Computed values

When an N atom (in C6H18HfN3; bonded to 2 C and Hf, and to Ge of the surface) of the adsorbed product of the step Hf(NMe2)3* → Hf(NMe2)2* + NMe2* (earlier: Hf(NMe2)4 dissociates at its bond to NMe2) on bare Ge(100), with buckled dimers (p(2×2)) (coverage 0.78 per nm²) is calculated with r²SCAN+rVV10 (remark: the product may have lower forms), the minimum bond distance r_min(N–C) is 1.46 Å, the longest N-C bond distance is 1.47 Å, the N-Hf bond distance is 2.09 Å, the N–Ge(surf) bond length is 2.24 Å and the height h above the top non-H atom of the adsorbate-free slab is 1.5 Å.